Simulation summary

With r2SCAN, we obtain for the (001) surface of ScPd5P [P4/mmm] a work function Φ of 5.3 eV.

Calculations on Cd2GeSe4 [#82] with r2SCAN+rVV10 yield an enthalpy of formation of -0.6 eV per atom.

With the study of a defect in HSE06 (with r2SCAN+rVV10's lattice and size correction), we obtain for hydrogen at an interstitial site in SnCdAg2S4 [#6] a formation energy of interstitial H⁺ at the valence band maximum (HSE06, relative to H2 gas) of 0.02 eV.

Calculations on CuAu2SbS4 [I-42m] with HSE06 yield a computed electronic band gap of 0.0 eV.